Calculated properties

- Mn1 Rh1 Sc2 (space group Fm-3m), (331) facet: r²SCAN surface energy σ 1.41 J m⁻²